Calculated properties

formula	space group	functional	heat of formation [eV per atom]
Rb6AgCl8	R-3	r2SCAN+rVV10	-1.9
Cl6 S1 Sr4	P4₂/nmc, No. 137	r2SCAN+rVV10	-2.8
Ba1 N4 Sr1 Ti2	P4mm, No. 99	r²SCAN	-1.6
Li17Ag3Sn6	P31m	r²SCAN	-0.4
Ni3Zn	Pm-3m	r²SCAN	-0.1
Co1 N1 Sr1	Pnma, No. 62	r²SCAN	-0.6
C1 Sc1 Ta1	Pmmn, No. 59	r²SCAN	-0.6
Bi1 K1 Mg1	P4/nmm, No. 129	r2SCAN+rVV10	-0.6
Ir1 O16 Rh3 Sr8	I-4, No. 82	r²SCAN	-2.2
Al2 Mn1 Ti1	Cmcm, No. 63	r²SCAN	-0.2
Ga1 Hf1 Te1	P4/nmm, No. 129	r²SCAN	-0.6
CsScP2Se7	C2	r2SCAN+rVV10	-0.8
Br1 H1 S1 Sr1	P6₃mc, No. 186	r2SCAN+rVV10	-1.6
F11 Np2 Rb1	Ibam, No. 72	r²SCAN	-3.6
Hf1 In4 Rh5	P4/mmm, No. 123	r²SCAN	-0.6
Cs2Cu2Sb2Se5	P-1	r2SCAN+rVV10	-0.7
Sb1 Ta5	Cmmm, No. 65	r²SCAN	-0.1
Br8 Ce1 Na2 Np1	P-1, No. 2	r2SCAN+U	-2.0
B1 N1 Ni1 Sr1	P4/nmm, No. 129	r²SCAN	-0.8
Rb1 S1 Se1 Tm1	R3m, No. 160	r2SCAN+rVV10	-2.1
Al1 Br6 K1 V1	P-31c, No. 163	r2SCAN+U+rVV10	-1.4
Al2 Cu1 La1 Rh1	P4/nmm, No. 129	r²SCAN	-0.7
F6 Pb1 U1	Fm-3m, No. 225	r2SCAN+U	-3.4
half-Heusler YPtSb	-	r²SCAN	-1.4